Computed values

[r2SCAN+rVV10//rev-vdW-DF2] reaction AlH3(N(CH3)3)* → AlH2(N(CH3)3)* + H* on Ru(0001) precovered with 13.8 Al per nm², simulation cell of 1.02 nm² in the surface plane (remark: the same calculation in rev-vdW-DF2 missed its lab check on clean surfaces' barriers; an adsorbed state may be short-lived; the surface itself rearranges; no saddle, as the path falls straight to the products; further bonds break past the saddle; the top lies below the separated reactants or products): energy of the proposed path's top above the adsorbed reactant = -0.34 eV
[optB88-vdW//rev-vdW-DF2] the reaction MoO2Cl2* → MoO2Cl* + Cl* on Mo(110) precovered with 6.2 O per nm², 1.12 nm² cell (remark: the same calculation in rev-vdW-DF2 missed its lab check on clean surfaces' barriers; the layer rearranges into a higher form than its reference, and a lower one may exist; an adsorbed state may be short-lived; it may split as it lands; no saddle, and the path may rise further): energy of the proposed path's top above the adsorbed reactant = 0.05 eV
[optB88-vdW//rev-vdW-DF2] the reaction CHCCCHCHC* → CCHCHC* + CHC* on Ir(211) precovered with 5.5 O per nm², 1.09 nm² cell (remark: the same calculation in rev-vdW-DF2 missed its lab check on clean surfaces' barriers; the barrier may be far too high, as the top wasn't joined to the reactant; no saddle, as the path falls straight to the products): energy of the proposed path's top above the adsorbed reactant = 1.36 eV, energy of the proposed path's top above the separately adsorbed products = 1.84 eV
[RPBE//rev-vdW-DF2] reaction AlH2(EtCp)* → AlH(EtCp)* + H* on Al/Ni-terminated NiAl(110) (remark: no saddle, as the path falls straight to the products): energy of the proposed path's top above the adsorbed reactant = 0.11 eV, energy of the proposed path's top relative to the gas-phase reactant = -1.13 eV
[optB88-vdW//rev-vdW-DF2] elementary step ZnF2* + * → ZnF* + F* on W(110) (remark: the same calculation in rev-vdW-DF2 missed its lab check; an adsorbate has partly split; no saddle, as the path falls straight to the products): energy of the proposed path's top above the adsorbed reactant = 0.03 eV
[RPBE//rev-vdW-DF2] reaction Ru(chd)(CO)2* → Ru(CO)2* + chd* on Al-terminated RuAl(100), chd: 1,3-cyclohexadiene (remark: no saddle was found on the path): energy of the proposed path's top above the adsorbed reactant = 0.61 eV
[rev-vdW-DF2] the reaction Ni(CH3N(CH3)CH2C(CH3)O)(dmap)* → Ni(dmap)* + CH3N(CH3)CH2C(CH3)O* on Ni(111), dmap: 1-dimethylamino-2-propoxide (remark: this method missed its lab check; no saddle was found on the path): energy of the proposed path's top above the adsorbed reactant = 0.39 eV
[RPBE//rev-vdW-DF2] elementary step RhF2* + * → RhF* + F* on Rh(111) (remark: no saddle, as the path falls straight to the products): energy of the proposed path's top above the adsorbed reactant = 0.21 eV